Calculated properties

p(2×2) asymmetric-dimer reconstruction of clean Si(100), surface Si atom (bonded to 3 Si, and to Cl of the adsorbate; 0.3 Å below the adsorbate-free surface's top heavy atom) beside reacted SiCl4 (split into Cl3Si (on Si) and Cl (on Si)), coverage 0.85 per nm²; PBEsol ΔSCF on r2SCAN+rVV10 geometries (remark: its lab check passed, but had no case like this; other products may be lower); Si 2p3/2 core ionization energy (relative to the vacuum level of the surface with no adsorbate, calibrated using one experimental peak) 105.12 eV; Si 2p3/2 relative binding energy (substrate line set to zero) 0.78 eV
α-cristobalite SiO2(101) with 4.9 Si-CH3 per nm², surface Si atom (bonded to 3 O and C; 2.2 Å below the surface's top heavy atom; one of 4 alike); HSE06 ΔSCF on r2SCAN+rVV10 geometries (remark: its lab check passed, but had no case like this); Si 2p3/2 CEBE (vs. vacuum, calibrated to one measured line) 107.04 eV; Si 2p3/2 relative binding energy (substrate line set to zero) -0.42 eV
NiSi(010) (clean surface, Pnma indexing, b = shortest axis), surface Si atom (bonded to H, 4 Ni and Si; 0.1 Å above the adsorbate-free surface's top heavy atom; one of 2 alike) beside reacted AsH3 (split into AsH (on Ni and Si) and 2 × H (on Si)), coverage 0.89 per nm²; PBEsol ΔSCF on r2SCAN+rVV10 geometries (remark: its lab check passed, but had no case like this; the thin slab distorts; the surface is metastable, as it has a lower form; other products may be lower); BE(Si 2p3/2) relative to the Fermi edge with single-line experimental calibration 99.33 eV; Si 2p3/2 relative binding energy (substrate line set to zero) -0.43 eV